Calculated properties

## K3ClI2 [C2/m, no. 12], neutral Cl-site vacancy (V_Cl), under +2.4% of biaxial strain in the (11-20) plane (on the ordered crystal's own axes), 24-atom cell
LDA results
net spin magnetic moment per cell: 0.926 μB
largest local magnetic moment (spin contribution): 0.180 μB

## ordered W0.5Mo0.5S2 [P-6m2, no. 187], S-site Cl (Cl_S) (next to 3 W), 1 in 16
PBE results
remark: doubtful
net spin magnetic moment per cell: 0.133 μB
largest local magnetic moment (spin contribution): 0.037 μB

## In3GaAlN5 [R3m, no. 160], neutral In-site vacancy (V_In) (site 2 of 3), 30-atom cell
PBEsol+D3(BJ) results
remark: doubtful: the moment doesn't fit the electron count, so bands are partly filled on this k-mesh
net spin magnetic moment per cell: 2.859 μB
largest local magnetic moment (spin contribution): 0.257 μB

## ordered Sc0.6In0.4N [R-3m, no. 166], neutral Sc-site vacancy (V_Sc) (site 1 of 2), 30-atom cell
PBEsol results
remark: doubtful: the moment doesn't fit the electron count, so bands are partly filled on this k-mesh
net spin magnetic moment per cell: 2.009 μB
largest local magnetic moment (spin contribution): 0.195 μB

## ordered WS0.5Se1.5 [P-3m1, no. 164], S-site P (P_S), 16.7% P
PBE+D3(BJ) results
remark: doubtful
net spin magnetic moment per cell: 0.122 μB
largest local magnetic moment (spin contribution): 0.016 μB

## AlN, neutral N interstitial (N_i), 48-atom cell
PBEsol results
net spin magnetic moment per cell: 1 μB
largest local magnetic moment (spin contribution): 0.259 μB

## ordered CdS0.5Se0.5 [P3m1, no. 156], neutral Cd-site vacancy (V_Cd) (site 2 of 6), 36-atom cell
PBEsol results
remark: doubtful
net spin magnetic moment per cell: 0.389 μB
largest local magnetic moment (spin contribution): 0.051 μB

## Tl3NbS2Se2 [Fmm2, no. 42], neutral S-site vacancy (V_S), 32-atom cell
PBE results
net spin magnetic moment per cell: 2 μB
largest local magnetic moment (spin contribution): 0.995 μB

## KRbAl2Ge2O8 [P3, no. 143], O-site H (H_O) (site 3 of 4), 12.5% H
RPBE results
net spin magnetic moment per cell: 1 μB
largest local magnetic moment (spin contribution): 0.191 μB

## Tl2SiF6 [Fm-3m, no. 225], Tl-site Pb (Pb_Tl), 1 in 8
PBE results
net spin magnetic moment per cell: 1 μB
largest local magnetic moment (spin contribution): 0.213 μB

## K2TaNbO6 [Fm-3m, no. 225], neutral Ta-site vacancy (V_Ta), 40-atom cell
PBE results
remark: doubtful: the moment doesn't fit the electron count, so bands are partly filled on this k-mesh
net spin magnetic moment per cell: 4.583 μB
largest local magnetic moment (spin contribution): 0.563 μB

## MoWHO5 [Imm2, no. 44], far pair
PBE+rVV10L+U results
remark: doubtful: a missing or small moment may come from starting with too little spin, or none
net spin magnetic moment per cell: 0.480 μB

## Zn5S3Se2 [Cm], Ga substituting for Zn (site 3 of 5), 6.67% Ga
PBEsol results
remark: doubtful: the moment doesn't fit the electron count, so bands are partly filled on this k-mesh
net spin magnetic moment per cell: 0.577 μB
largest local magnetic moment (spin contribution): 0.125 μB

## ZrCoBi [F-43m, no. 216], neutral Zr-on-Co antisite (Zr_Co), 24-atom cell
r²SCAN results
remark: doubtful
net spin magnetic moment per cell: 5 μB

## NbFeSb half-Heusler, neutral Fe-site vacancy (V_Fe), 24-atom cell
PBE results
remark: doubtful: the moment doesn't fit the electron count, so bands are partly filled on this k-mesh
net spin magnetic moment per cell: 1.699 μB
largest local magnetic moment (spin contribution): 0.202 μB

## Al5As4Sb [R3m], Ge substituting for Al (site 1 of 5), 1 in 20
LDA results
remark: doubtful
net spin magnetic moment per cell: 0.483 μB
largest local magnetic moment (spin contribution): 0.085 μB

## CoNi3B2 [Fmm2, no. 42], Ni-site Cu (Cu_Ni) (next to 4 B, 3 Co and 8 Ni), 8.33% Cu
PBEsol results
remark: doubtful
net spin magnetic moment per cell: 0.921 μB

## cobalt blue (CoAl2O4), Co-site Au (Au_Co), 1 in 4
PBEsol results
remark: doubtful: the moment doesn't fit the electron count, so bands are partly filled on this k-mesh
net spin magnetic moment per cell: 2.535 μB
largest local magnetic moment (spin contribution): 2.571 μB

## ordered Ge0.875Si0.125 [P3m1, no. 156], Si-site Mn (Mn_Si), 1 in 4
PW91 results
remark: doubtful: the moment doesn't fit the electron count, so bands are partly filled on this k-mesh
net spin magnetic moment per cell: 3.252 μB
largest local magnetic moment (spin contribution): 3.597 μB

## BiSb3Se4Te2, neutral Sb vacancy (site 3 of 3) in a sheet, 20-atom cell
r2SCAN+D3(BJ) results
remark: doubtful
net spin magnetic moment per cell: 0.089 μB
largest local magnetic moment (spin contribution): 0.008 μB

## Ge3Si3N8 [Pm], neutral N vacancy (site 3 of 8), 28-atom cell
PBEsol results
remark: doubtful
net spin magnetic moment per cell: 0.500 μB
largest local magnetic moment (spin contribution): 0.059 μB

## ordered Al0.5Ga0.5Cl3, Ga-site Pb (Pb_Ga) in a sheet, 1 in 4
PBEsol results
net spin magnetic moment per cell: 1 μB
largest local magnetic moment (spin contribution): 0.192 μB

## Al4Se3S [P3m1], As substituting for S, 25% As
PBE+D3 results
remark: doubtful
net spin magnetic moment per cell: 0.997 μB

## LuSi2NbO8 [I-4m2, no. 119], Si-site B (B_Si) (site 2 of 2), 1 in 6
PBEsol results
net spin magnetic moment per cell: 0.999 μB
largest local magnetic moment (spin contribution): 0.162 μB